Simulation summary

one Ti atom on free-standing monolayer h-BN with a single B vacancy was studied in rev-vdW-DF2 on r²SCAN+rVV10 geometries (remark: not checked against measurements; leaving the opening costs more), where its barrier to pass through the sheet from where it lands equals 1.23 eV.
single Sc adatom on a free-standing pristine 1H-MoTe2 monolayer was studied in r²SCAN+rVV10 (remark: not checked against measurements; a trap on the path costs more to leave; assumes that the spin changes freely), where its barrier to pass through the sheet from where it lands equals 0.70 eV.